Calculated properties

a shorted capacitor of polar (Pca21) ZrO2 (111) between Ru(0001) electrodes, 6 cation planes thick, hcp Ru strained to fit the film, abrupt single-domain model, polarization counted from cubic fluorite, with 1 O added for each outermost cation at its top interface, polarized toward the top interface | r²SCAN+rVV10 (remark: not checked against measurements) | electron barrier shift ΔΦe at the upper interface (nonstoichiometric minus stoichiometric) 0.30 eV
short-circuited W(110)/Pca2_1-Hf0.5Zr0.5O2(001)/W(110) heterostructure, 8 cation planes thick, ordered alloy, bcc W strained to fit the film, abrupt single-domain model, polarization counted from cubic fluorite, with V in place of all the outermost cations and 1/2 O added for each outermost cation at its top interface, polarized toward the top interface | RPBE on r²SCAN+rVV10 geometries (remark: not checked against measurements; sensitive to spin) | electron barrier shift ΔΦe at the upper interface (nonstoichiometric minus stoichiometric) 0.46 eV